Compound	Symmetry	Method	Unscreened Drude plasma frequency ħω_p [eV]	Lowest of the three principal unscreened plasma energies [eV]	Lowest-energy plasmon [eV]	Total solar absorptance of an opaque surface [%]	Luminous transmittance of a 10 nm thick film [%]	Spectral width of the indefinite-permittivity range [eV]
Sr$_{4}$ZnSi$_{3}$	Pmm2	DFT (r2SCAN)	1.84	0.42	11.40	59	36	0.00